Calculated properties

- VTeSe4 (C2/m, no. 12): r2SCAN+rVV10 absolute local spin moment on V including SOC 1.54 μB, total spin moment M_spin with spin–orbit coupling (SOC) 1.16 μB per formula unit
- Ti6Pd5Au (Cmmm): r2SCAN absolute local spin moment on Ti including SOC 0.68 μB
- Rb3ThNp3Se8 (C2/m, no. 12): r2SCAN+rVV10 absolute local spin moment on Np including SOC 3.59 μB, total spin moment M_spin with spin–orbit coupling (SOC) 11.64 μB per formula unit
- Pb2InUS6 (R3, no. 146): r2SCAN+rVV10 absolute local spin moment on U including SOC 1.08 μB
- Cr4AuGaC2 (P-6m2, no. 187): r2SCAN absolute local spin moment on Cr including SOC 1.94 μB, total spin moment M_spin with spin–orbit coupling (SOC) 0.32 μB per formula unit
- Ca2MnNpO6 (R-3): r2SCAN+U absolute local spin moment on Mn including SOC 4.07 μB, absolute local spin moment on Np including SOC 1.21 μB, total spin moment M_spin with spin–orbit coupling (SOC) 5.92 μB per formula unit
- Co4PtIn5 (P4/mmm): r2SCAN absolute local spin moment on Co including SOC 1.28 μB
- Na2MnSn2S6 (C2/m, no. 12): r2SCAN absolute local spin moment on Mn including SOC 4.37 μB
- SrLaFeSnO6 (Pc, no. 7): r2SCAN+U absolute local spin moment on Fe including SOC 4.00 μB
- MgCrPaO6 (C2): r2SCAN absolute local spin moment on Cr including SOC 0.89 μB, total spin moment M_spin with spin–orbit coupling (SOC) 1.00 μB per formula unit
- K2LiNpBr6 (P21/c, no. 14): r2SCAN+U absolute local spin moment on Np including SOC 3.65 μB, total spin moment M_spin with spin–orbit coupling (SOC) 3.88 μB per formula unit
- Rb2Pu2Br7 (Cmmm, no. 65): r2SCAN+rVV10 absolute local spin moment on Pu including SOC 5.08 μB, total spin moment M_spin with spin–orbit coupling (SOC) 10.73 μB per formula unit
- Tl2NiVF6 (Fm-3m, no. 225): r2SCAN+U absolute local spin moment on Ni including SOC 1.77 μB, absolute local spin moment on V including SOC 2.31 μB, total spin moment M_spin with spin–orbit coupling (SOC) 5.00 μB per formula unit
- Y4UP5 (Immm, no. 71): r2SCAN absolute local spin moment on U including SOC 1.97 μB
- TlCrSnTe4 (Pm): r2SCAN+rVV10 absolute local spin moment on Cr including SOC 3.14 μB
- CaRhTeO6 (P312, no. 149): r2SCAN absolute local spin moment on Rh including SOC 0.50 μB, total spin moment M_spin with spin–orbit coupling (SOC) 0.99 μB per formula unit